Computed values

H₂MnOCl₂ (space group Pnma, #62), N_O center, sublattice concentration 1/8
functional: r2SCAN
total spin magnetic moment of the cell: 39 μB
largest on-site spin moment: 4.362 μB

SnTaTi, (001) film, ca. 7 Å thick, outermost tin exchanged for antimony
functional: PBEsol+DMFT
largest paramagnetic-state d-shell local moment at long times: 0.284 μB
largest instantaneous d-shell magnetic moment: 1.674 μB
mass enhancement m*/m: 1.238

In₃Se₄ (space group R3̄m, #166), Cu_In center (6-fold site), sublattice concentration 1/12
functional: rVV10
remark: doubtful
density of electronic states g(E) within roughly 0.4 eV on either side of the Fermi level: 0.178 states/eV per atom

palmierite-type Nb₂Ba₃O₈
functional: DD-r²SCANH
calculated widest gap in the density of states around EF: 7.518 eV
calculated gap between the highest occupied and lowest unoccupied levels: 7.518 eV

MoWZrS₆ (space group Cm, #8), sheet, 1L
functional: rMS-RPBEl
remark: doubtful: it includes the strain energy of another functional's geometry
formation enthalpy: -0.87 eV per atom

AlCsSe₂ (space group C2/c, #15)
functional: MACE-MPA-0 (machine-learned potential)
remark: without LO-TO splitting
highest optical phonon frequency at Γ: 404 1/cm

TaWSi (space group P-62m)
functional: r2SCAN
formation enthalpy: -0.44 eV per atom

AgPtZrMg(110) surface (space group F4̄3m, #216), 9.3 Å thick film
functional: LDA
calculated energy gap: 0.00 eV